insertion reaction MoOCl4 + SiCl2 → MoO(SiCl3)Cl3 in the gas phase
functional: PBE0-D3(BJ)//ωB97X-D3(BJ)
remark: the same calculation in ωB97M-V missed its lab check on transition metals' reaction enthalpies
reaction enthalpy ΔHr (298 K): -205.7 kJ/mol

gas-phase reaction MoCl5 + Si(NH2)(OSiH3)3 → Mo(NH2)Cl4 + SiCl(OSiH3)3, second reactant: a molecular model of an amino group on oxide; surface modeled: silicon oxynitride
functional: PW6B95-D3(BJ)//ωB97X-D3(BJ)
remark: not checked against measurements
reaction enthalpy ΔHr (298 K): -49.0 kJ/mol